Ru(0001), with a quarter layer of O in hcp hollows (2×2), surface Ru atom (bonded to O and 9 Ru, and to Cl of the adsorbate; 1.1 Å below the adsorbate-free surface's top heavy atom; one of 3 alike) beside the adsorbed product of the step TiCl4 → TiCl3* + Cl*, coverage 0.99 per nm² by r2SCAN+rVV10 (remark: the product may have lower forms) => bond length Ru-O 2.00 Å, shortest bond length Ru-Ru 2.59 Å, longest bond length Ru-Ru 2.85 Å, bond length Ru-Cl (to the adsorbate) 2.47 Å